First-principles data

rev-vdW-DF2 gives Si3GeS4Se4 [P1, #1] a ΔE_mix vs. P21/c SiSSe and P21/c GeSSe of 0.478 meV per atom.